Simulation summary

FeSbF4 (C2/m) by r²SCAN+U shifted to the HSE06 gap -> high-frequency dielectric constant 35.0, index of refraction n for 589 nm light 1.96, long-wavelength birefringence 8.002, birefringence value (Δn) at λ = 589 nm 0.395, absorption threshold for vertical transitions at α = 1 μm⁻¹ 0.19 eV, calculated absorption onset relative to the band gap 0.00 eV
InTi2Cl8 (C2/m, no. 12) by r²SCAN+U+rVV10 shifted to the HSE06 gap -> high-frequency dielectric constant 18.0, index of refraction n for 589 nm light 1.94, long-wavelength birefringence 4.908, birefringence value (Δn) at λ = 589 nm 0.368, absorption threshold for vertical transitions at α = 1 μm⁻¹ 0.30 eV, calculated absorption onset relative to the band gap 0.00 eV
Rb2TlNpS4 (P2/m, no. 10) by r²SCAN+rVV10 shifted to the HSE06 gap -> high-frequency dielectric constant 10.0, direct optical absorption coefficient α at λ = 589 nm 16 per μm, ideal solar conversion efficiency of a 0.5 micron thick PV cell without phonon-assisted absorption 14.4 %